DFT results

1. zirconia (ZrO2), (010) slab, about 8 Å thick, with Hf for the outermost Zr: HSE06@PBE E_vac − E_VBM 5.1 eV
2. MgZnO2 (space group P4/mmm), (110) surface, 8.5 Å film: HSE06@PBE E_vac − E_VBM 5.9 eV
3. WSSe (space group #8), 2D form, 1 layer: HSE06@PBE E_vac − E_VBM 5.5 eV
4. MnReS4 (space group P-1), sheet, 1 layer: LDA E_vac − E_VBM 5.9 eV
5. tin monosulfide (SnS) (space group #62), (010) slab, 10.0 Å film: LDA E_vac − E_VBM 5.2 eV; vs measured: SnS (Pnma): ionisation energy 4.71 eV (single crystal, 300 K, XPS)
6. GeBi2Te4 (space group #166), 2D form, 1 layer: LAK E_vac − E_VBM 5.3 eV
7. CaMg2Bi2(11-20) surface (space group #164), 9.5 Å film: r²SCAN E_vac − E_VBM 4.3 eV
8. matlockite-type BaFCl(100) surface, 4.4 Å film: PBE E_vac − E_VBM 7.4 eV